DFT results

Q: What does r2SCAN+rVV10 give for C₂H₈Ag₂ClN₅O₃S₂ (P1̄, triclinic)?
A: The Pugh ratio (K/G) is 2.79, the compressional wave velocity is 3.23 km s⁻¹, the shear sound velocity is 1.59 km s⁻¹, the mean sound speed is 1.79 km s⁻¹, the TD is 234 K and the lower limit of lattice thermal conductivity is 0.69 W/m-K.